Task: estimate the HSEsol+SOC result for Ta3Mo5 [P4mm].
Answer: theoretical band gap 0.0 eV

Task: estimate the DFT (PBEsol) result for LaPd2Ga [P6_3/mmc] (remark: without LO-TO splitting).
Answer: highest zone-center phonon 188 cm⁻¹

Q: What does PET-MAD-S 1.6 (machine-learned potential) give for rhodium vanadate [I4_1md]?
A: The volume is 10 Å³ per atom.

Q: What does SevenNet-l3i5 (machine-learned potential) give for In2GaAlSb4 [R3m]?
A: The bulk modulus is 36 GPa.

Q: What does SOGGA give for ScLiS2 [P3m1]?
A: The theoretical smallest direct gap is 2.479 eV.

Q: What does AM05 give for MgSiPBi [I2_12_12_1]?
A: The volume is 26 Å³ per atom.

Q: What does MACE-MPA-0 (machine-learned potential) give for HgBe3S2Se2 [Cmm2]?
A: The formation energy is -0.6 eV per atom.

Task: estimate the HSE06 hybrid DFT result for alpha-hafnium (+1% (10-10) biaxial strain, out-of-plane dimension fixed).
Answer: density of states within about 0.2 eV of the Fermi level 0.500 states/eV per atom, mean Fermi velocity 5.461 10⁵ m/s, energy relative to the unstrained cell 3.574 meV/atom and mean in-plane stress, positive in tension 2.592 GPa

Task: estimate the DFT (PBEsol) result for calcium metaniobate [C2/m] (remark: doubtful).
Answer: hole mass (harmonic mean over directions) 1.393 m_e

Task: estimate the r2SCAN meta-GGA result for InGa2BSb3P [Cm].
Answer: lattice constant a 13.88 Å, lattice constant b 4.115 Å, lattice constant c 7.193 Å, density 5.419 g/cm³, mean distance to the nearest neighbour 2.372 Å and β of the conventional cell 99.49 °

Q: What does HSE06 hybrid DFT give for ordered GaSb0.75As0.25 [P3m1]?
A: The density of states within about 0.2 eV of the Fermi level is 0.014 states/eV per atom.

Task: estimate the TPSS result for YInAl2N4 [I-4] (+4.5% biaxial strain in the (001) plane, other dimensions held).
Answer: theoretical band gap 1.3 eV

Task: estimate the DFT-LDA result for wurtzite cadmium selenide [P6_3mc] (applied [1-100]–[0001] shear of +3.38%).
Answer: theoretical band gap 0.3 eV
Experiment gives unstrained CdSe (P63mc) a band gap of 1.73 eV (bulk).

Task: estimate the HISS result for tantalum diarsenide [P4/nmm].
Answer: density of states within about 0.2 eV of the Fermi level 0.318 states/eV per atom

Task: estimate the r2SCAN meta-GGA result for PdNi3Si4 [Amm2] (-1% (100) biaxial strain).
Answer: longest distance from Si to its first shell of neighbours 2.864 Å and strain normal to the (100) plane 1.258 %

Task: estimate the PET-OMat-S (machine-learned potential) result for Sn2Ge7Si3 [P3m1].
Answer: lowest optical phonon at the zone centre (negative if imaginary) 34.82 cm⁻¹

Q: What does HSE06 hybrid DFT give for GaAl6As7 [R3m] (remark: doubtful: it includes the strain energy of another functional's geometry)?
A: The formation energy is -0.6 eV per atom.

Task: estimate the rev-vdW-DF2 result for RuRh2Pt [I-4m2] (uniaxially strained by +0.5% along [001]).
Answer: volume 14 Å³ per atom

Q: What does r2SCAN meta-GGA give for LaHfPd2 [P4/mmm]?
A: The theoretical band gap is 0.0 eV.

Q: What does DFT (PBEsol) give for CeNiO3 [R-3c] (remark: not the ground state; doubtful)?
A: The theoretical band gap is 0.0 eV.

Task: estimate the DFT (PBEsol) result for CaSn2Bi [P4/mmm].
Answer: density of states within about 0.2 eV of the Fermi level 0.533 states/eV per atom

Task: estimate the DFT-LDA result for Mg5In [P-62m].
Answer: volume 22 Å³ per atom

Task: estimate the DFT (PBEsol) result for TaTiMn4 [F-43m].
Answer: density of states within about 0.2 eV of the Fermi level 1.437 states/eV per atom, spin polarisation near the Fermi level -1.05 %, shear modulus (Hill average) 72.65 GPa, Young's modulus (Hill average) 196.8 GPa, elastic constant C11 300.0 GPa and elastic constant C12 187.7 GPa

Q: What does DFT (PBEsol) give for WVN [P2/m] (remark: without LO-TO splitting)?
A: The highest zone-center phonon is 666 cm⁻¹.